[PBEsol] Si: the Si(001) surface with 4 O and 1 H added, structure 2d3d45: energy from the start = -7.01 eV
[PBEsol] HfO2: the (−111) surface of monoclinic HfO2 with 2 F, 2 N, 1 O and 1 H added, structure cf2b8e: energy from the start = -0.75 eV
[r²SCAN] GaN: GaN with 2 N added, in charge state +1, structure 7eb152: energy from the start = -0.60 eV
[PBEsol] Al2O3: α-Al2O3 with 1 O and 1 H added, in charge state −1, structure c96ad6: energy from the start = -1.26 eV